Computed values

[r²SCAN] N_O-H complex near the a-HfO2/a-InGaZn4O7 interface, 6.7 Å deep in a-InGaZn4O7, measured from interface 1 (remark: one site in one model; a metastable level in HSE06; the glass itself may hold the carrier; the passivant doesn't stay bonded at the defect; includes a wider rearrangement of the stack; an unsure charge correction; its depth differs with its charge; the same calculation in HSE06 missed its lab check): transition level above valence band of amorphous InGaZn4O7 (+6/+5) = 1.24 eV